Simulation summary

Task: estimate the rev-vdW-DF2 result for CO* on Si-terminated PtSi(011) (b < a < c) at a preadsorbed Cl coverage of 5.1 nm⁻² (in-plane cell area 1.58 nm²).
Answer: total net Bader charge summed over the adsorbate atoms -0.01 e, change in surface work function after adsorption -0.07 eV and harmonic ν$_{max}$ of the adsorbate 2070 cm-1

Q: What does RPBE on rescaled r2SCAN geometries give for C migration by the interstitial mechanism in WSi2 (I4/mmm) (remark: not checked against measurements)?
A: The classical (001) in-plane migration barrier (no ZPE) is 0.86 eV and the E$_m$ in the (001) plane (incl. r2SCAN ZPE) is 0.83 eV.

Task: estimate the HSE06 result for N in an interstitial position ($\mathrm{N_{i}}$) in monoclinic zirconium dioxide (net spin moment: 0 μB for charge +5, 1 μB for charge +4, metastable defect configuration for charge +5) (remark: one charge is never the lowest (negative U); an unsure charge correction).
Answer: ΔQ (+5/+4) 2.42 amu^½ Å and maximum ionic displacement between the +5 and +4 charge states 0.28 Å

Task: estimate the r2SCAN+rVV10 result for a free-standing (101) film of 8 cation layers cut from non-polar orthorhombic (Pbcn) Hf0.5Zr0.5O2 (indexed on a 4.9 × 5.7 × 5.2 Å cell, Hf and Zr in alternate planes, with 3 H2O taken up on each face per 41 Å² cell) (remark: not checked against measurements).
Answer: Δd_1,2/d$_{bulk}$ (cation layers counted from the surface, average of both surfaces) 3.2 %, Δd_2,3/d$_{bulk}$ (cation layers counted from the surface, average of both surfaces) -1.5 %, Δd_3,4/d$_{bulk}$ (cation layers counted from the surface, average of both surfaces) 0.8 % and Δd_4,5/d$_{bulk}$ (cation layers counted from the surface, average of both surfaces) -0.6 %